First-principles data

compound, symmetry, system, method, remark, result
tetragonal SiTe2 (silicon ditelluride), "I-42d, no. 122", conduction-band electrons, r²SCAN + spin-orbit coupling, "The undoped crystal's own electrons and holes change the coefficient by 10 μV/K or more up to 10¹⁸ per cm³ at 900 K, and the second set's often at heavier doping and lower temperature too. Those values hang on the gap, and on giving electrons and holes the same relaxation time. r2SCAN usually makes a gap too narrow. HSE06 gives these bands a gap of 1.35 eV", thermoelectric power (TEP) at 600 K with doping of 1e+18 per cubic centimetre -557 μV/K; thermoelectric power (TEP) at 600 K with doping of 1e+19 per cubic centimetre -361 μV/K; thermoelectric power (TEP) at 600 K with doping of 1e+20 per cubic centimetre -177 μV/K; thermoelectric power (TEP) at 600 K with doping of 1e+21 per cubic centimetre -53 μV/K
LaV3O9, C2221, electrons, r²SCAN + spin-orbit coupling, "The electrons are so heavy that they may hop rather than move in bands, which the calculation assumes", thermoelectric power (TEP) at 600 K with doping of 1e+18 per cubic centimetre -759 μV/K; thermoelectric power (TEP) at 600 K with doping of 1e+19 per cubic centimetre -561 μV/K; thermoelectric power (TEP) at 600 K with doping of 1e+20 per cubic centimetre -363 μV/K; thermoelectric power (TEP) at 600 K with doping of 1e+21 per cubic centimetre -171 μV/K
tetragonal BeZnSn2As4, "I-4, no. 82", positive charge carriers (holes), r²SCAN + spin-orbit coupling, "The undoped crystal's own electrons and holes change the coefficient by 10 μV/K or more up to 10¹⁸ per cm³ at 900 K, and the second set's often at heavier doping and lower temperature too. Those values hang on the gap, and on giving electrons and holes the same relaxation time. r2SCAN usually makes a gap too narrow. HSE06 gives these bands a gap of 1.09 eV", thermoelectric power (TEP) at 600 K with doping of 1e+18 per cubic centimetre 538 μV/K; thermoelectric power (TEP) at 600 K with doping of 1e+19 per cubic centimetre 346 μV/K; thermoelectric power (TEP) at 600 K with doping of 1e+20 per cubic centimetre 177 μV/K; thermoelectric power (TEP) at 600 K with doping of 1e+21 per cubic centimetre 73 μV/K
triclinic SrLaTa2O3N3, "P1, no. 1", conduction-band electrons, r²SCAN + spin-orbit coupling, -, thermoelectric power (TEP) at 600 K with doping of 1e+18 per cubic centimetre -592 μV/K; thermoelectric power (TEP) at 600 K with doping of 1e+19 per cubic centimetre -395 μV/K; thermoelectric power (TEP) at 600 K with doping of 1e+20 per cubic centimetre -208 μV/K; thermoelectric power (TEP) at 600 K with doping of 1e+21 per cubic centimetre -69 μV/K
tetragonal Sc2MoO6, "P4_2/mnm, no. 136", positive charge carriers (holes), r²SCAN + spin-orbit coupling, -, thermoelectric power (TEP) at 600 K with doping of 1e+18 per cubic centimetre 679 μV/K; thermoelectric power (TEP) at 600 K with doping of 1e+19 per cubic centimetre 481 μV/K; thermoelectric power (TEP) at 600 K with doping of 1e+20 per cubic centimetre 285 μV/K; thermoelectric power (TEP) at 600 K with doping of 1e+21 per cubic centimetre 110 μV/K
Li2CdSiO4, Pmn21, holes, r²SCAN + spin-orbit coupling, -, thermoelectric power (TEP) at 600 K with doping of 1e+18 per cubic centimetre 815 μV/K; thermoelectric power (TEP) at 600 K with doping of 1e+19 per cubic centimetre 617 μV/K; thermoelectric power (TEP) at 600 K with doping of 1e+20 per cubic centimetre 419 μV/K; thermoelectric power (TEP) at 600 K with doping of 1e+21 per cubic centimetre 224 μV/K
Ni2Sc2O7, Fd-3m, electrons, HSE06 + spin-orbit coupling, -, thermoelectric power (TEP) at 600 K with doping of 1e+18 per cubic centimetre -634 μV/K; thermoelectric power (TEP) at 600 K with doping of 1e+19 per cubic centimetre -436 μV/K; thermoelectric power (TEP) at 600 K with doping of 1e+20 per cubic centimetre -244 μV/K; thermoelectric power (TEP) at 600 K with doping of 1e+21 per cubic centimetre -89 μV/K
hexagonal Rb2TiF6 (rubidium hexafluorotitanate(IV)), "P6_3mc, no. 186", conduction-band electrons, HSE06 + spin-orbit coupling, "The electrons are so heavy that they may hop rather than move in bands, which the calculation assumes", thermoelectric power (TEP) at 600 K with doping of 1e+18 per cubic centimetre -912 μV/K; thermoelectric power (TEP) at 600 K with doping of 1e+19 per cubic centimetre -713 μV/K; thermoelectric power (TEP) at 600 K with doping of 1e+20 per cubic centimetre -514 μV/K; thermoelectric power (TEP) at 600 K with doping of 1e+21 per cubic centimetre -314 μV/K
trigonal SrCaMgF6, "P-31c, no. 163", conduction-band electrons, r²SCAN + spin-orbit coupling, -, thermoelectric power (TEP) at 600 K with doping of 1e+18 per cubic centimetre -507 μV/K; thermoelectric power (TEP) at 600 K with doping of 1e+19 per cubic centimetre -311 μV/K; thermoelectric power (TEP) at 600 K with doping of 1e+20 per cubic centimetre -135 μV/K
triclinic C10H26IKN2O6, "P-1, no. 2", positive charge carriers (holes), HSE06 + spin-orbit coupling, "The holes are so heavy that they may hop rather than move in bands, which the calculation assumes", thermoelectric power (TEP) at 600 K with doping of 1e+18 per cubic centimetre 770 μV/K; thermoelectric power (TEP) at 600 K with doping of 1e+19 per cubic centimetre 572 μV/K; thermoelectric power (TEP) at 600 K with doping of 1e+20 per cubic centimetre 373 μV/K; thermoelectric power (TEP) at 600 K with doping of 1e+21 per cubic centimetre 171 μV/K
cubic caesium potassium antimonide, -, positive charge carriers (holes), HSE06 + spin-orbit coupling, -, thermoelectric power (TEP) at 600 K with doping of 1e+18 per cubic centimetre 719 μV/K; thermoelectric power (TEP) at 600 K with doping of 1e+19 per cubic centimetre 521 μV/K; thermoelectric power (TEP) at 600 K with doping of 1e+20 per cubic centimetre 324 μV/K; thermoelectric power (TEP) at 600 K with doping of 1e+21 per cubic centimetre 137 μV/K
inverse spinel magnesium gallium oxide, "P4_122, no. 91", conduction-band electrons, r²SCAN + spin-orbit coupling, -, thermoelectric power (TEP) at 600 K with doping of 1e+18 per cubic centimetre -430 μV/K; thermoelectric power (TEP) at 600 K with doping of 1e+19 per cubic centimetre -237 μV/K; thermoelectric power (TEP) at 600 K with doping of 1e+20 per cubic centimetre -84 μV/K